Computed values

amorphous InGaZn4O7 capped with amorphous Al2O3, O atom (bonded to 1 Zn at 2.04 Å and 2 In at 2.11 to 2.16 Å; 2.8 Å from the defect's centre; 2.6 Å into the amorphous InGaZn4O7 from the interface) at interstitial O (charge -2; 2.2 Å into the amorphous InGaZn4O7 from the interface) in a stack / hybrid DFT (HSE06) (remark: one small model of the interface; includes a wider rearrangement of the stack) / intrinsic-atomic-orbital (IAO) charge of O (ground state) -1.00 e
Al2O3/Al0.25Ga0.75N(0001) stack, O atom (bonded to 1 Ga at 1.85 Å and 2 Al at 1.85 to 1.89 Å; 2.9 Å from the defect's centre; 0.9 Å into the amorphous Al2O3 from the interface at the Ga face (0001) of Al0.25Ga0.75N) at an N vacancy with added F (charge +2; 1.4 Å into the Al0.25Ga0.75N from the interface at the Ga face (0001) of Al0.25Ga0.75N) in a stack / hybrid DFT (HSE06) (remark: one small model of the interface; the glass has partly ordered) / intrinsic-atomic-orbital (IAO) charge of O (ground state) -0.83 e
amorphous HfO2 on monolayer WS2, O atom (bonded to 4 Hf at 2.02 to 2.71 Å; 2.3 Å from the defect's centre; 4.8 Å into the amorphous HfO2 from the interface) at an O vacancy (charge 0; 5.2 Å into the amorphous HfO2 from the interface) in a stack / HSE06 on HSE06+D3(BJ) geometries (remark: one small model of the interface) / intrinsic-atomic-orbital (IAO) charge of O (ground state) -0.75 e
Si2N2O on Si(001), O atom (bonded to 3 Si at 1.77 to 1.87 Å; 0.7 Å from the defect's centre; 3.2 Å into the amorphous Si2N2O from the interface) at an N vacancy (charge +1; 2.7 Å into the amorphous Si2N2O from the interface) in a stack / hybrid DFT (HSE06) (remark: one small model of the interface; atoms move off their sites) / intrinsic-atomic-orbital (IAO) charge of O (ground state) -0.84 e
Al2O3 on 4H-SiC(0001), O atom (bonded to 3 Al at 1.78 to 1.89 Å; 3.2 Å from the defect's centre; 2.8 Å into the amorphous Al2O3 from the interface at the Si face (0001) of 4H-SiC) at an O vacancy (charge 0; 2.9 Å into the amorphous Al2O3 from the interface at the Si face (0001) of 4H-SiC) in a stack / hybrid DFT (HSE06) (remark: one small model of the interface) / intrinsic-atomic-orbital (IAO) charge of O (ground state) -0.90 e
amorphous InGa3Zn2O8 capped with amorphous Al2O3, O atom (bonded to 3 Al at 1.80 to 2.01 Å; 5.1 Å from the defect's centre; 3.2 Å into the amorphous Al2O3 from the interface) at an O vacancy (charge +2; 1.2 Å into the amorphous Al2O3 from the interface) in a stack / hybrid DFT (HSE06) (remark: one small model of the interface; includes a wider rearrangement of the stack; atoms move off their sites) / intrinsic-atomic-orbital (IAO) charge of O (ground state) -0.89 e
SiO2/GaN (polar faces), O atom (bonded to 2 Si at 1.64 to 1.65 Å with an angle of 139°; 2.3 Å from the defect's centre; 2.6 Å into the amorphous SiO2 from the interface at the Ga face (0001) of GaN) at an O vacancy (charge 0; 0.7 Å into the amorphous SiO2 from the interface at the Ga face (0001) of GaN) in a stack / hybrid DFT (HSE06) (remark: one small model of the interface) / intrinsic-atomic-orbital (IAO) charge of O (ground state) -0.90 e
amorphous InGaZn4O7 capped with amorphous HfO2, O atom (bonded to 1 Ga at 1.85 Å, 1 Zn at 2.02 Å and 2 In at 2.25 to 2.27 Å; 2.3 Å from the defect's centre; 3.2 Å into the amorphous InGaZn4O7 from the interface) at a Zn vacancy with added H (charge -1; 1.4 Å into the amorphous InGaZn4O7 from the interface) in a stack / hybrid DFT (HSE06) (remark: one small model of the interface; includes a wider rearrangement of the stack; the passivant doesn't stay bonded at the defect) / intrinsic-atomic-orbital (IAO) charge of O (ground state) -0.93 e
monoclinic HfO2(001) on amorphous SiO2, O atom (bonded to 1 Si at 1.57 Å and 1 Hf at 1.96 Å with an angle of 158°; 4.3 Å from the defect's centre; 0.8 Å into the amorphous SiO2 from the interface) at interstitial H (charge -1; 0.5 Å into the amorphous SiO2 from the interface) in a stack / hybrid DFT (HSE06) (remark: one small model of the interface) / intrinsic-atomic-orbital (IAO) charge of O (ground state) -0.84 e
SiO2 layer on the (110) surface of silicon, O atom (bonded to 1 B at 1.36 Å and 1 Si at 1.62 Å with an angle of 130°; bonded to the added B; 5.2 Å into the amorphous SiO2 from the interface) at a Si dangling bond (backed by three O) with B in place of the Si (charge 0; 4.1 Å into the amorphous SiO2 from the interface) in a stack / hybrid DFT (HSE06) (remark: one small model of the interface) / intrinsic-atomic-orbital (IAO) charge of O (ground state) -0.71 e
amorphous ZrO2 on amorphous Al2O3, O atom (bonded to 3 Zr at 2.11 to 2.23 Å; 4.4 Å from the defect's centre; 3.6 Å into the amorphous ZrO2 from the other interface) at an O vacancy (charge 0; 4.1 Å into the amorphous ZrO2 from the interface) in a stack / hybrid DFT (HSE06) (remark: one small model of the interface; includes a wider rearrangement of the stack) / intrinsic-atomic-orbital (IAO) charge of O (ground state) -0.82 e
Si4O5N2 on Si(001), added O atom (bonded to 1 H at 0.96 Å and 1 Si at 1.63 Å with an angle of 115°; 4.0 Å into the amorphous Si4O5N2 from the interface) at a Si dangling bond (backed by two N and one O) with added OH (charge 0; 4.2 Å into the amorphous Si4O5N2 from the interface) in a stack / hybrid DFT (HSE06) (remark: one small model of the interface) / intrinsic-atomic-orbital (IAO) charge of O (ground state) -0.85 e
amorphous In3GaZn2O8 capped with amorphous Al2O3, O atom (bonded to 2 Al at 1.71 to 1.75 Å and 1 In at 2.16 Å; 2.9 Å from the defect's centre; 0.9 Å into the amorphous In3GaZn2O8 from the interface) at an O vacancy (charge +2; 1.2 Å into the amorphous Al2O3 from the interface) in a stack / hybrid DFT (HSE06) (remark: one small model of the interface; includes a wider rearrangement of the stack) / intrinsic-atomic-orbital (IAO) charge of O (ground state) -0.89 e
amorphous InGaZnO4 capped with amorphous Al2O3, O atom (bonded to 3 Al at 1.75 to 2.01 Å; 3.2 Å from the defect's centre; 3.0 Å into the amorphous Al2O3 from the interface) at an O vacancy with added S (charge +2; 5.6 Å into the amorphous Al2O3 from the interface) in a stack / hybrid DFT (HSE06) (remark: one small model of the interface; includes a wider rearrangement of the stack) / intrinsic-atomic-orbital (IAO) charge of O (ground state) -0.90 e
amorphous InGa3Zn2O8 capped with amorphous HfO2, O atom (bonded to 1 H at 0.98 Å and 2 Hf at 2.22 to 2.40 Å; bonded to the added H; 0.7 Å into the amorphous InGa3Zn2O8 from the interface) at interstitial H (charge +1; 0.9 Å into the amorphous InGa3Zn2O8 from the interface) in a stack / hybrid DFT (HSE06) (remark: one small model of the interface) / intrinsic-atomic-orbital (IAO) charge of O (ground state) -0.84 e
HfO2/SiO2 on Si0.75Ge0.25(001) pseudomorphically strained to Si, O atom (bonded to 2 Si at 1.61 to 1.64 Å with an angle of 145°; 3.5 Å from the defect's centre; 1.0 Å into the amorphous SiO2 from the Si0.75Ge0.25/SiO2 interface at the channel's upper face) at an O vacancy with added H and OH (charge 0; 0.2 Å into the amorphous SiO2 from the Si0.75Ge0.25/SiO2 interface at the channel's upper face) in a stack / hybrid DFT (HSE06) (remark: one small model of the interface; the alloy is an ordered stand-in) / intrinsic-atomic-orbital (IAO) charge of O (ground state) -0.90 e